According to WC, a MnFe2CoNi2(001) slab [P2/m, no. 10] (film 6.1 angstroms in thickness) (remark: doubtful: it includes the strain energy of another functional's geometry) has a surface energy per unit area of 2.43 J m⁻².
At the optB88-vdW level, an As dopant on a S site (next to 2 Mo and 1 Sn) in SnMoS4 [Pmmn, no. 59] (on 1 of 16 sublattice sites) (remark: doubtful: it includes the strain energy of another functional's geometry) shows a substitution energy of 1.11 eV.
According to DFT (PBEsol), a Si dopant on a Ga site (site 2 of 3) in Ga3AlP4 [P3m1, no. 156] (with 16.7% silicon) has an a of 3.861 Å, a lattice parameter c of 12.40 Å, an avg. dopant–NN distance (4 neighbors) of 2.284 Å and a ΔV/V (per-atom volumes) of -0.750 %.
At the HSEsol level, the (0001) surface of β-Si3N4 [P63/m] (5.9 Å film) shows a calculated bandgap energy of 3.54 eV. In the lab, bulk Si3N4 (amorphous) shows a band gap of 5.0 eV (298 K).